We ran DFT (LDA) on perovskite BaTiO3 with 4 K on the Ba site and 4 Nb on the Ti site in 8 formula units (one SQS realization, cell and ions fully relaxed at 0 GPa, Cc, axes a_pc ≤ b_pc ≤ c_pc) (remark: not checked against measurements; the cell is polar, so this may be a frozen ferroelectric's response; includes local shifts around the defects) and found that its ionic polarization calculated from formal charges is 11.2 μC cm⁻².
When rutile TiO2 with 1 B for Ti and 1 Ta for Ti in 16 formula units (lowest arrangement found, stress-free, space group P1, the ideal rutile cell's axes a ≤ b) is calculated with DFT (PBEsol) (remark: not checked against measurements; the rutile cell can't hold a distortion that may lower it; the cell is polar, so this may be a frozen ferroelectric's response; undoped rutile TiO2 comes out much too soft; includes local shifts around the defects), the ionic polarization calculated from formal charges is 14.6 μC cm⁻².
We ran DFT (LDA) on perovskite BaTiO3 with 1 Sr for Ba and 1 Hf for Ti in 8 formula units (one quasi-random cell, stress-free, space group R3m, pseudocubic axes a ≤ b ≤ c) (remark: not checked against measurements; the cell is polar, so this may be a frozen ferroelectric's response; includes local shifts around the defects) and found that its ionic polarization calculated from formal charges is 17.5 μC cm⁻².
When a rutile TiO2 supercell (8 formula units) containing 1 interstitial H plus 1 Al substituting for Ti (lowest-energy arrangement considered, (101) film with in-plane lattice parameters fixed to those of RuO2, SG P1, axes as in ideal rutile) is calculated with DFT (PBEsol) (remark: not checked against measurements; for one orientation of the dopants; the film keeps a shear from its dopants' order; undoped rutile TiO2 comes out much too soft; includes local shifts around the defects), the ionic polarization calculated from formal charges is 9.3 μC cm⁻².
When the anatase polymorph of TiO2 doped substitutionally with 1 La (for Ti) and interstitially with 1 Li per 16 formula units (energetically preferred among sampled configurations, mechanically free, P1 structure, axes a ≤ b of the anatase parent cell) is calculated with r²SCAN+rVV10 (remark: not checked against measurements; the cell is polar, so this may be a frozen ferroelectric's response; includes local shifts around the defects), the ionic polarization calculated from formal charges is 3.5 μC cm⁻².
We ran DFT (LDA) on perovskite-type CaTiO3 co-doped on the Ti sublattice with 1 Ga and 1 Ta per 8 formula units (most stable configuration found, fully relaxed, P1 symmetry, pseudocubic a ≤ b ≤ c) (remark: not checked against measurements; the cell is polar, so this may be a frozen ferroelectric's response; includes local shifts around the defects) and found that its ionic polarization calculated from formal charges is 1.4 μC cm⁻².
When rutile TiO2 with 2 Sc_Ti and 1 V_O per 8-f.u. cell (lowest-energy arrangement considered, (101) film with in-plane lattice parameters fixed to those of RuO2, SG P1, axes as in ideal rutile) is calculated with r²SCAN+rVV10 (remark: not checked against measurements; the film keeps a shear from its dopants' order; undoped rutile TiO2 comes out much too soft; includes local shifts around the defects), the ionic polarization calculated from formal charges is 7.1 μC cm⁻².
When Nd/Al co-doped BaTiO3 perovskite (1 Nd replacing Ba and 1 Al replacing Ti per 8 f.u.) (one quasi-random atomic arrangement, vanishing stress tensor, symmetry R3m, pseudo-cubic axes a, b, c from shortest to longest) is calculated with DFT (PBEsol) (remark: not checked against measurements; the cell is polar, so this may be a frozen ferroelectric's response; includes local shifts around the defects), the ionic polarization calculated from formal charges is 15.7 μC cm⁻².
When rock-salt BaO with 1 Mg for Ba in 16 formula units (stress-free, space group R3m, pseudocubic axes a ≤ b ≤ c) is calculated with DFT (PBEsol) (remark: not checked against measurements; the cell is polar, so this may be a frozen ferroelectric's response; includes local shifts around the defects), the ionic polarization calculated from formal charges is 12.5 μC cm⁻².
When a perovskite (BaZrO3)_8 cell with Nd occupying 2 of the Ba positions and 1 more left vacant (most favourable arrangement found, vanishing stress tensor, Pmm2, pseudocubic setting with a ≤ b ≤ c) is calculated with r²SCAN+rVV10 (remark: not checked against measurements; the cell is polar, so this may be a frozen ferroelectric's response; includes local shifts around the defects), the ionic polarization calculated from formal charges is 14.5 μC cm⁻².
When TiO2 in the rutile structure with 4 V in place of Ti and 1 vacant Ti site for every 16 formula units (most stable configuration found, cell and ions fully relaxed, C2 symmetry, ideal rutile axes (a ≤ b)) is calculated with DFT (PBEsol) (remark: not checked against measurements; functionals disagree on how polar it is; the cell is polar, so this may be a frozen ferroelectric's response; undoped rutile TiO2 comes out much too soft; includes local shifts around the defects), the ionic polarization calculated from formal charges is 6.4 μC cm⁻².
When perovskite SrTiO3 with 1 Na for Sr and 1 Nb for Ti in 8 formula units (one quasi-random cell, stress-free, space group Cm, pseudocubic axes a ≤ b ≤ c) is calculated with DFT (PBEsol) (remark: not checked against measurements; the cell is polar, so this may be a frozen ferroelectric's response; omits the quantum motion that keeps real SrTiO3 non-polar; includes local shifts around the defects), the ionic polarization calculated from formal charges is 15.9 μC cm⁻².
We ran DFT (PBEsol) on perovskite CaTiO3 with 1 Mg for Ti and 1 W for Ti in 8 formula units (lowest arrangement found, stress-free, space group P1, pseudocubic axes a ≤ b ≤ c) (remark: not checked against measurements; the cell is polar, so this may be a frozen ferroelectric's response; includes local shifts around the defects) and found that its ionic polarization calculated from formal charges is 4.8 μC cm⁻².
We ran DFT (LDA) on Pb-alloyed BaTiO3 perovskite with 1 Pb on the Ba sublattice per 8 formula units (space group R3m, zero stress, pseudocubic axes with a ≤ b ≤ c) (remark: not checked against measurements; the cell is polar, so this may be a frozen ferroelectric's response; includes local shifts around the defects) and found that its ionic polarization calculated from formal charges is 19.6 μC cm⁻².
When a superlattice of alternating rutile TiO2 and HfO2 layers in the (101) orientation (layers alternately 1 and 3 cation planes thick, stress-free, space group Pc, axes in the ideal rutile setting) is calculated with DFT (PBEsol) (remark: not checked against measurements; the cell is polar, so this may be a frozen ferroelectric's response; undoped rutile TiO2 comes out much too soft), the ionic polarization calculated from formal charges is 8.8 μC cm⁻².
We ran DFT (PBEsol) on defective BaTiO3 in the perovskite structure with 1 O vacancy and 2 Ba-site Na per 8 f.u. (unstressed, most stable arrangement identified, Pm space group, pseudo-cubic notation with a ≤ b ≤ c) (remark: not checked against measurements; the cell is polar, so this may be a frozen ferroelectric's response; includes local shifts around the defects) and found that its ionic polarization calculated from formal charges is 23.4 μC cm⁻².
We ran DFT (PBEsol) on Na/Nb co-doped BaTiO3 perovskite (1 Na replacing Ba and 1 Nb replacing Ti per 8 f.u.) (one quasi-random atomic arrangement, vanishing stress tensor, symmetry R3m, pseudo-cubic axes a, b, c from shortest to longest) (remark: not checked against measurements; the cell is polar, so this may be a frozen ferroelectric's response; includes local shifts around the defects) and found that its ionic polarization calculated from formal charges is 21.1 μC cm⁻².
We ran DFT (PBEsol) on a perovskite-type SrTiO3/LaScO3 superlattice with (001) interfaces (1/1 superlattice, fully relaxed, space group Pc, pseudocubic axes with a ≤ b) (remark: not checked against measurements; the cell is polar, so this may be a frozen ferroelectric's response; omits the quantum motion that keeps real SrTiO3 non-polar) and found that its ionic polarization calculated from formal charges is 20.6 μC cm⁻².
When anatase TiO2 with 1 Be for Ti and 1 W for Ti in 16 formula units (lowest arrangement found, stress-free, space group P1, the ideal anatase cell's axes a ≤ b) is calculated with DFT (LDA) (remark: not checked against measurements; the cell is polar, so this may be a frozen ferroelectric's response; includes local shifts around the defects), the ionic polarization calculated from formal charges is 6.0 μC cm⁻².